DFT results

Task: estimate the CAM-B3LYP result for chalcopyrite GaCuTe₂.
Answer: calculated band gap 3.57 eV
As measured, it has a band gap of 1.23 eV (chalcopyrite).

Q: What does rSCAN give for scheelite-type YVO4 (space group I41/a) (-4.5% uniaxial strain along [001]) (remark: doubtful)?
A: The mean electron effective mass is 3.34 m_e.

Task: estimate the PBEsol+SOC result for In₂Mn₂Ba (space group No. 139).
Answer: net magnetic moment 0.00 μB/atom

Q: What does GW (G₀W₀@r2SCAN) give for Sc3GaO6 (space group R3)?
A: The onset of strong absorption (10 per μm) is 6.929 eV, the reflectance at 589 nm is 10.49 %, the refractive index at 589 nm is 1.958, the extinction coefficient at 589 nm is 0.000, the refractive index at 193 nm is 2.462 and the extinction coefficient at 193 nm is 0.000.

Task: estimate the PBEsol result for BaVCl6 (space group R-3) (spins 120° spiral).
Answer: largest spin moment on one atom 0.992 μB and energy relative to the parallel start 31.51 meV per V atom

Q: What does PBEsol give for GaPtMg (space group No. 189)?
A: The formation energy is -0.71 eV/atom.

Q: What does r2SCAN give for RuRhCo (space group Pmm2)?
A: The density is 11.18 g/cm³, the mean distance to the nearest neighbour is 2.598 Å, the lattice constant a is 2.673 Å, the lattice constant b is 3.673 Å, the lattice constant c is 7.956 Å and the mean distance from the Rh site to its 12 nearest neighbours is 2.643 Å.

Task: estimate the r2SCAN result for Zn₂Sn₃Te₅ (space group No. 166) (pressurized to 2 GPa).
Answer: density of states within about 0.2 eV of the Fermi level 0.155 states/eV per atom

Task: estimate the r2SCAN+rVV10 result for As4Se2S3 (space group C2/c) (-2.4% uniaxial strain along [100]).
Answer: onset of strong absorption (10 per μm) 1.763 eV, reflectance at 589 nm 36.24 %, refractive index at 589 nm 3.778, refractive index at 193 nm 1.974 and extinction coefficient at 193 nm 1.806

Q: What does MN15 give for TaTiLuO₆ (space group No. 163)?
A: The calculated smallest direct gap is 6.937 eV.

Task: estimate the r2SCAN result for Sc2AgZn (space group Pmma) (+0.5% biaxial strain in the (001) plane).
Answer: longest distance from Zn to its first shell of neighbours 3.436 Å and strain normal to the (001) plane -0.341 %

Q: What does rVV10 give for C₆H₁₈Si₂Se (space group No. 15) (remark: doubtful)?
A: The hole mass (harmonic mean over directions) is 4.649 m_e.